Computed values

compound & symmetry & theory & remark & electron effective mass [m0] \\
\hline
Si$_5$C$_4$Ge & I-4 & HSE & doubtful & 0.25 \\
Ca$_4$TaNbN$_6$ & C2 & r2SCAN+D3(BJ)-ATM+SOC & - & 0.38 \\
CsRb$_2$ScP$_2$O$_8$ & P-3m1 & r2SCAN+D3(BJ)-ATM & - & 1.36 \\
KAsS$_2$ & P-3m1 & r²SCAN & - & 0.23 \\
MgZn$_4$Se$_5$ & I-4m2 & r2SCAN+D4 & - & 0.14 \\
SrCdAsI & R-3m & rVV10 & - & 0.11 \\
Ag$_2$B$_2$Te$_3$Se & C2 & GGA-PBEsol & - & 0.22 \\
CsAlSi & P6$_3$/mmc & r²SCAN & doubtful: the gap is so narrow that the bands may be inverted & 0.18 \\
AuScO$_2$ & R-3m & GGA-PBEsol & doubtful & 0.35 \\
In$_2$Al$_2$S$_2$TeSe & Pm & LDA & - & 0.31 \\
RbCs$_2$OCl & P4/mbm & LDA (VWN) & - & 0.35 \\
YCoH$_6$ & R-3m & GGA-PBEsol & - & 0.68 \\
Cs$_2$Pb$_2$I$_5$Br & Amm2 & r2SCAN+SOC & - & 0.15 \\
Ba$_3$Ca$_4$O$_7$ & Immm & GGA-PBEsol & - & 0.71 \\
YScSb$_2$O$_8$ & I-4m2 & HISS & - & 0.47 \\
Zn$_2$Sn$_2$S$_3$Se & Cm & vdW-DF3-opt1 & - & 0.63 \\